First-principles data

With RPBE on rescaled r2SCAN geometries, we obtain for hydrogen trapped by the boron vacancy in hexagonal HfB$_{2}$ in #191 (H at a site neighboring 1 B) (remark: not checked against measurements) an E$_{b}$ of interstitial H to the vacancy (no ZPE, E$_{b}$ > 0 for attraction) of 1.88 eV and an energy released when the vacancy captures an interstitial H atom (positive if exothermic, with r²SCAN zero-point correction) of 1.96 eV.